First-principles data

With PBEsol, we obtain for SnAuAs (space group P213, no. 198) a logarithmically averaged phonon energy ħω_log of 10.6 meV and a twice the first moment of the Eliashberg function α²F(ω) of 67 meV².
With PBEsol, we obtain for BaCu2Ge2 (space group I4/mmm) a logarithmically averaged phonon energy ħω_log of 9.9 meV, a London penetration depth λL in the clean limit of 46 nm, a clean-limit coherence length of 1101 nm and a twice the first moment of the Eliashberg function α²F(ω) of 87 meV².
Calculations on Zn7Ti (space group Fm-3m, no. 225) with PBEsol yield a logarithmically averaged phonon energy ħω_log of 13.2 meV, a London penetration depth λL in the clean limit of 45 nm, a clean-limit coherence length of 741 nm and a twice the first moment of the Eliashberg function α²F(ω) of 131 meV².
Calculations on Li3Ge (space group Fm-3m, no. 225) with PBEsol yield a logarithmically averaged phonon energy ħω_log of 18.0 meV, a London penetration depth λL in the clean limit of 40 nm, a clean-limit coherence length of 1073 nm and a twice the first moment of the Eliashberg function α²F(ω) of 336 meV².
Calculations on Ga2Tc2LaB (space group P4/mmm, no. 123) with PBEsol yield a logarithmically averaged phonon energy ħω_log of 19.5 meV and a twice the first moment of the Eliashberg function α²F(ω) of 257 meV².
With PBEsol, we obtain for ThSbSe (space group P4/nmm, no. 129) a logarithmically averaged phonon energy ħω_log of 11.5 meV and a twice the first moment of the Eliashberg function α²F(ω) of 47 meV².
With PBEsol, we obtain for Ga2RuLi (space group P4/mmm, no. 123) a logarithmically averaged phonon energy ħω_log of 17.5 meV and a twice the first moment of the Eliashberg function α²F(ω) of 127 meV².
Calculations on Al3Sc3Ge2Si (space group P-62m, no. 189) with PBEsol yield a logarithmically averaged phonon energy ħω_log of 21.2 meV, a London penetration depth λL in the clean limit of 102 nm, a clean-limit coherence length of 1751 nm and a twice the first moment of the Eliashberg function α²F(ω) of 242 meV².
With PBEsol, we obtain for ReNb (space group Pm-3m, no. 221) a logarithmically averaged phonon energy ħω_log of 21.4 meV and a twice the first moment of the Eliashberg function α²F(ω) of 79 meV².
With PBEsol, we obtain for CsCl-type OsHf a logarithmically averaged phonon energy ħω_log of 17.5 meV and a twice the first moment of the Eliashberg function α²F(ω) of 30 meV².
With PBEsol, we obtain for CoLaGe3 (space group I4mm, no. 107) a logarithmically averaged phonon energy ħω_log of 17.2 meV, a twice the first moment of the Eliashberg function α²F(ω) of 105 meV² and a μ₀H_c(0 K) of 0 mT.
Calculations on Bi2AgLu (space group P4/nmm, no. 129) with PBEsol yield a logarithmically averaged phonon energy ħω_log of 7.5 meV and a twice the first moment of the Eliashberg function α²F(ω) of 30 meV².
With PBEsol, we obtain for AlMoTi2 (space group Fm-3m, no. 225) a logarithmically averaged phonon energy ħω_log of 20.3 meV, a London penetration depth λL in the clean limit of 66 nm, a clean-limit coherence length of 545 nm and a twice the first moment of the Eliashberg function α²F(ω) of 247 meV².
With PBEsol, we obtain for TlHgNa4Sb (space group R3m, no. 160) a logarithmically averaged phonon energy ħω_log of 4.4 meV, a London penetration depth λL in the clean limit of 86 nm, a clean-limit coherence length of 529 nm and a twice the first moment of the Eliashberg function α²F(ω) of 33 meV².
Calculations on ScTiCN (space group R3m) with PBEsol yield a logarithmically averaged phonon energy ħω_log of 42.3 meV and a twice the first moment of the Eliashberg function α²F(ω) of 589 meV².
Calculations on AlB2-type ZrB2 with PBEsol yield a logarithmically averaged phonon energy ħω_log of 45.7 meV and a twice the first moment of the Eliashberg function α²F(ω) of 376 meV².